First-principles data

an isolated pair of neutral Al and Cl atoms, lowest electronic state found, relative to the separate atoms / scalar-relativistic MP2 (remark: not checked against measurements) / potential energy of interaction with the atoms 0.9 Å apart: 90.92 eV / potential energy of interaction with the atoms 1 Å apart: 62.35 eV / potential energy of interaction with the atoms 1.1 Å apart: 41.54 eV / potential energy of interaction with the atoms 1.2 Å apart: 26.06 eV / potential energy of interaction with the atoms 1.3 Å apart: 15.01 eV / potential energy of interaction with the atoms 1.4 Å apart: 7.443 eV
amorphous oxide with a metal composition of In:Ga:Zn = 2:1:2, Zn atom (bonded to 4 O; 3.68 Å from the defect) at an O vacancy holding two H (charge 0; as two H on metals; the missing O was bonded to 3 In and 1 Ga; nearest metals Ga at 1.9 Å, In at 2.3 Å, In at 2.6 Å, In at 2.6 Å and Ga at 3.3 Å) / DFT-r2SCAN (remark: such values missed their lab check; a learned potential made the glass) / C_Q(⁶⁷Zn): 16.0 MHz / η (EFG): 0.41
wurtzite AlN alloyed with Li and Si at 2.08% and 4.17% of the cation sites, respectively, fully relaxed, single Al₄₅Si₂LiN₄₈ SQS / r²SCAN+rVV10 / effective coordination number of nitrogen: 3.9 / average length of bonds to N: 1.881 angstrom
Si at the Σ3 (111)[1-10] symmetric tilt grain boundary in bcc Mo, substituting on the most compressed Mo site, one solute atom per 0.69 nm² / DFT-r2SCAN (remark: this method missed its lab check) / solute segregation energy, referenced to a substitutional site in bulk Mo (negative values favour segregation): -0.96 eV
OH⁻-mediated Si–N bond breaking in the SiF₃-NH₂ cluster model of silicon nitride in water, 3 additional explicit water molecules, 1 M etchant, associative mechanism / ωB97M-V/SMD//B3LYP-D4 (remark: this method missed its lab check; ωB97M-V's Si-N barriers are far below those from measured etch rates) / activation free energy at 25 °C (largest rise from the reactants or any earlier minimum): 39.6 kJ mol⁻¹ / log₁₀(k_TST/s⁻¹) per bond (25 °C, [etchant] = 1 M): 5.9 / base-10 logarithm of the second-order rate constant per bond in L/(mol·s) from the Eyring equation at 25 °C and infinite dilution: 5.9
an O vacancy in amorphous Ga-Zn oxide (Ga:Zn = 5:1), 174-atom sample no. 7 / HSE06 + transition-state theory with r²SCAN prefactors (remark: a learned potential made the glass; not checked against measurements) / E_a of defect diffusion in charge state +2, 100–400 °C: 1.27 eV / log10 of the diffusion pre-exponential factor D_0 in cm²/s, charge state +2, 100 to 400 °C: -2.2
gas-phase dissociative ionization e⁻ + Ru(C4H6)(CO)2 → Ru(CO)2⁺ + 1,3-C4H6 + 2 e⁻, ligand: butadiene / ωB97M-V//ωB97X-D3(BJ) (remark: not checked against measurements) / thermochemical onset at 0 K: 9.90 eV
dissociative electron ionisation of an isolated RhOI₂ molecule into RhOI⁺, atomic iodine and 2 outgoing electrons / r²SCAN-D4//ωB97X-D3(BJ) (remark: not checked against measurements; includes a large, rough spin-orbit shift; a ground state's spin is unsure) / thermochemical onset at 0 K: 11.21 eV